The (10-11) surface of KNbO3 (space group R-3) (9.1 Å film) was studied in PBEsol, where its E_vac − E_CBM equals 1.84 eV.

The (010) surface of KTlCdSnTe4 (space group I222) (16.8 Å thick) was studied in HSE06, where its E_vac − E_CBM equals 4.05 eV.

The (010) surface of MgPb2SSe2 (space group Imm2) (11.8 Å film) was studied in r2SCAN, where its E_vac − E_CBM equals 3.15 eV.

The (100) surface of BeZn2Te3 (space group Imm2) (8.4 Å thick) was studied in HSE12, where its E_vac − E_CBM equals 2.84 eV.

Within PBEsol, the (11-20) surface of SrSn2As2 (space group R-3m) (8.4 Å thick) is found to have an E_vac − E_CBM of 3.64 eV.

Within PBEsol, the (10-11) surface of SrMg2P2O8 (space group P-3) (7.8 Å thick) is found to have an E_vac − E_CBM of 2.08 eV.

Within r2SCAN+SOC, the (10-10) surface of Zn6S5Se (space group P31m) (5.7 Å thick) is found to have an E_vac − E_CBM of 3.25 eV.

The (001) surface of Mg2CuAs2O8 (space group P-1) (12.4 Å thick) was studied in PBEsol, where its E_vac − E_CBM equals 6.07 eV.

Within PBEsol, the (100) surface of In4AlP4As (space group I-4m2) (8.3 Å film) is found to have an E_vac − E_CBM of 4.05 eV.

Within r2SCAN+SOC, the (001) surface of Ca2BiF (space group P2_1/c) (13.8 Å thick) is found to have an E_vac − E_CBM of 2.04 eV.

The (010) surface of FrPbSb (space group C2/m) (9.2 Å thick) was studied in r2SCAN, where its E_vac − E_CBM equals 2.96 eV.

A (110)-oriented film of BaPdS2 (~11 Å thick) was studied in WC, where its E_vac − E_CBM equals 2.72 eV.

An oxygen dopant on a fluorine site (site 2 of 6) in a sheet of ZnBi2F12 (with 2.78% oxygen) was studied in r2SCAN+D3(BJ), where its E_vac − E_CBM equals 8.21 eV.

A two-dimensional crystal of PbSnTe2 (space group Amm2) (3 layers thick) was studied in HSE06@PBE (remark: doubtful), where its E_vac − E_CBM equals 3.17 eV.

A two-dimensional crystal of NbS2Br2 was studied in WC, where its E_vac − E_CBM equals 4.01 eV.

Within EV93, the (010) surface of K2Ni3S4 (space group Fddd) (5.0 Å thick) is found to have an E_vac − E_CBM of 3.06 eV.

Within r2SCAN, the (010) surface of In2SnMoO8 (space group Cmmm) (10.4 Å film) is found to have an E_vac − E_CBM of 5.86 eV.

Within r2SCAN, a neutral sulfur-on-tellurium antisite (site 4 of 4) in a sheet of Ga6Te4SeS (60-site supercell) (remark: doubtful) is found to have an E_vac − E_CBM of 3.68 eV.

The (010) surface of Mg2Si (space group Pnma) (4.2 Å film) was studied in r2SCAN, where its E_vac − E_CBM equals 3.02 eV.

The (100) surface of In3Ga2As5 (space group C2) (9.4 Å thick) was studied in r2SCAN (remark: doubtful: the cells may differ in a second way, such as a distortion that only some of them made, so their differences needn't come from the stated change), where its E_vac − E_CBM equals 4.15 eV.

Within GAM, the (010) surface of NaLiTe (space group Pnma) (6.8 Å film) is found to have an E_vac − E_CBM of 2.80 eV.

Within HSE06, the (100) surface of Ca3HfZr2N6 (space group C2/m) (14.1 Å film) is found to have an E_vac − E_CBM of 2.26 eV.

The (11-20) surface of SrSn2Te3 (space group P-3m1) (6.8 Å thick) was studied in r2SCAN, where its E_vac − E_CBM equals 3.75 eV.

Within r2SCAN, the (100) surface of Ba2CaB2S6 (space group C2/m) (9.9 Å thick) is found to have an E_vac − E_CBM of 1.88 eV.

The (001) surface of Ba5Sb4 (space group Cmce) (13.5 Å thick) was studied in r2SCAN, where its E_vac − E_CBM equals 1.74 eV.

The (001) surface of CsBH4 (space group F-43m) (14.4 Å thick) was studied in rev-vdW-DF2, where its E_vac − E_CBM equals 1.26 eV.

The (11-20) surface of TlCoBiCl6 (space group P312) (10.0 Å thick) was studied in HSE06, where its E_vac − E_CBM equals 3.71 eV.

Within TM, the (10-10) surface of KRhTe2 (space group P-3m1) (10.6 Å thick) is found to have an E_vac − E_CBM of 3.93 eV.

The (010) surface of Li2PbO3 (space group C2/c) (4.6 Å thick) was studied in LDA, where its E_vac − E_CBM equals 4.44 eV.

Within r2SCAN, the (0001) surface of Sr3As2 (space group P-3m1) (6.7 Å thick) is found to have an E_vac − E_CBM of 1.64 eV.

Within rMS-RPBEl, the (100) surface of LiCaBi (space group Pnma) (7.7 Å film) is found to have an E_vac − E_CBM of 2.72 eV.

Within r2SCAN, the (11-20) surface of RbMgIrCl6 (space group P312) (9.4 Å thick) is found to have an E_vac − E_CBM of 5.22 eV.